First-principles data

CsNaCuS₃ [C2/m]
functional: r2SCAN
formation energy: -0.77 eV per atom

Lu₂TcO₅ [C2/m]
functional: r2SCAN
largest atomic moment: 1.22 μB
magnetisation: 0.00 T
lead of parallel spins over the best other order: -244.5 meV per magnetic atom